First-principles data

We ran transition-state theory on r2SCAN+rVV10 on the reaction Mo(MeCp)(CO)2(NO) → Mo(MeCp)(CO)(NO)* + CO* (Mo(MeCp)(CO)2(NO) = dicarbonyl(methylcyclopentadienyl)(nitrosyl)molybdenum) at a full inhibitor layer of (dimethylamino)trimethylsilane (bound by SiMe3(NMe2) → SiC5H14N* + ½ H2; 2.0 per nm²) on bare W(110) slab (1.48 nm² periodic slab, gas held at 10 Pa) (remark: not checked against measurements; from a constrained structure, not a true saddle; other bonds change too; the inhibitors move aside, over an unknown barrier; the top may be a constrained point on the way into the layer; with estimated vibrations) and found that its log10 of the reverse rate constant in s⁻¹ (250 °C) is -62.7. When benzenethiol adsorbed on amorphous Al2O3 with 7.2 OH per nm² (1.11 nm² cell) is calculated with rev-vdW-DF2//r2SCAN+rVV10 (remark: not checked against measurements; one patch of a glass that a learned potential made; the slab has a lower form), the molecular adsorption energy (negative if bound) is -0.98 eV.